{"formula": "InAs", "case": "(110) film, about 9 Å thick, with Sb for the outermost As", "xc": "HSE06@PBE", "calculated minimum vertical band gap [eV]": 1.184}
{"formula": "Mo4SSe3Te4", "sg": "P3m1", "xc": "r2SCAN+rVV10", "cell length a [Å]": 3.403, "unit-cell parameter c [Å]": 27.07}